{"formula": "HfSi(110)/GaAs(100) junction", "xc": "r2SCAN+rVV10", "closest atomic contact across the interface [Å]": 2.31, "interface dipole potential [eV]": -1.51}
{"formula": "Mg(0001)/InSe(0001) [P6₃/mmc] junction", "xc": "r2SCAN+rVV10", "closest atomic contact across the interface [Å]": 2.86, "interface dipole potential [eV]": -0.42}
{"formula": "HfB₂(11-20)/ferroelectric orthorhombic HfO₂(100) junction", "xc": "r2SCAN+rVV10", "closest atomic contact across the interface [Å]": 2.00, "interface dipole potential [eV]": -0.50}
{"formula": "PtSn(10-10)/AgAlO₂(10-10) junction", "xc": "r2SCAN+rVV10", "closest atomic contact across the interface [Å]": 2.12, "interface dipole potential [eV]": 0.34}
{"formula": "V₂B₃(010)/Ta₃I₇(001) junction", "xc": "r2SCAN+rVV10", "closest atomic contact across the interface [Å]": 2.65, "interface dipole potential [eV]": -0.58}
{"formula": "Ti₂GaN(0001)/YScO₃(100) junction", "xc": "r2SCAN+rVV10", "closest atomic contact across the interface [Å]": 2.04, "interface dipole potential [eV]": 2.84}
{"formula": "NdCd(110)/MgSiAs₂(100) junction", "xc": "r2SCAN+rVV10", "closest atomic contact across the interface [Å]": 2.59, "interface dipole potential [eV]": -0.73}
{"formula": "CuAl₂(110)/tetragonal ZrO₂(001) junction", "xc": "r2SCAN+rVV10", "closest atomic contact across the interface [Å]": 1.79, "interface dipole potential [eV]": 0.72}
{"formula": "Tb(0001)/cubic ZrO₂(111) junction", "xc": "r2SCAN+rVV10", "closest atomic contact across the interface [Å]": 2.22, "interface dipole potential [eV]": -0.10}
{"formula": "WN(0001)/Ag₂O₃(010) junction", "xc": "r2SCAN+rVV10", "closest atomic contact across the interface [Å]": 1.99, "interface dipole potential [eV]": -0.92}
{"formula": "Rb₂PtC₂(10-10)/BaAu₂P₄(001) junction", "xc": "r2SCAN+rVV10", "closest atomic contact across the interface [Å]": 2.36}
{"formula": "Li(100)/Ge₂As₂Te₅(0001) junction", "xc": "r2SCAN+rVV10", "closest atomic contact across the interface [Å]": 2.55, "interface dipole potential [eV]": -1.34}